Computed values

When Ca3Mg2Cu2P4 (P-3m1) is calculated with PBEsol, the lowest optical-branch frequency at the BZ center (negative for an imaginary mode) is 76.80 cm⁻¹.

When CsRb4AgO2Te (P4/mmm, no. 123) is calculated with r2SCAN, the me* is 0.64 m0.

We ran M08-HX on NaAg3ZrSe4 (P-43m, no. 215) (-2% biaxial strain in the (111) plane) and found that its calculated band gap is 4.33 eV.

When MgCdZnS3 (R3m, no. 160) (-1% uniaxial strain along [11-20]) is calculated with SevenNet-0 (machine-learned potential), the strain energy per atom is 0.413 meV atom⁻¹ and the stress along the uniaxial loading direction (positive for tension) is -0.568 GPa.